DFT results

HfSnS₃Se (P3m1, trigonal), neutral S vacancy defect (site 1 of 3), 24-site supercell / r2SCAN+D3(BJ) / theoretical widest gap near the Fermi level 0.887 eV / theoretical gap between filled and empty levels 0.887 eV
ordered Mg₀.₅Zn₀.₅Se, (11-20) film, slab thickness of about 8 Å / DFT (PBE) / ionization potential 6.1 eV
ordered Ge₁.₅Si₁.₅N₄ (R3, rhombohedral), C on the N site (next to 3 Si), sublattice concentration 1/16 / HSE06@PBE / theoretical widest gap near the Fermi level 2.201 eV / theoretical gap between filled and empty levels 2.201 eV / net spin moment of the cell 1 μB / largest spin moment on one atom 0.220 μB
(100)-oriented NbMo₂ surface (Fmmm, orthorhombic), 4.8 Å thick film / r2SCAN meta-GGA / work function 3.9 eV
(001)-oriented MnNi₂Ge₂ surface (Cmcm, orthorhombic), 14.9 Å thick film / DFT (PBE) / work function 4.7 eV
Y2Sc3N5 (I4/mmm) / MACE-MPA-0 (machine-learned potential) / shear modulus (Hill average) 142.4 GPa / Young's modulus (Hill average) 338.5 GPa / elastic constant C11 380.2 GPa / elastic constant C12 75.84 GPa / elastic constant C13 92.71 GPa / elastic constant C33 349.4 GPa
iridarsenite (IrAs₂), (001)-oriented surface, 11.4 Å thick film / DFT (PBEsol) / mean distance to the nearest neighbour 2.397 Å / distance between the film's outermost nuclei 9.386 Å / shortest distance between two atoms 2.355 Å
WGeSi (I4mm, tetragonal) / revPBE / density of states within about 0.2 eV of the Fermi level 0.173 states/eV per atom / mean Fermi velocity 4.753 10⁵ m/s